Computed values

According to HSE06-D3(BJ)//r²SCAN+rVV10, the etch step (*O)3SiF + H2O(g) → (*O)2SiF(OH) + *OH (H2O breaking the Si-O back bond; biaxially strained by +4%) on α-cristobalite SiO2 cut along the (101) plane and hydroxylated to 4.9 Q³ Si–OH groups per nm² (1.76 nm² supercell) (remark: not checked against measurements; the reference surface relaxed to a lower form) has an E_ads of the reactant (negative if bound) of -0.69 eV, an E(product) − E(separated reactants) of 0.14 eV and a net energy change from non-interacting reactants to product at the preferred site among those tested of -0.12 eV.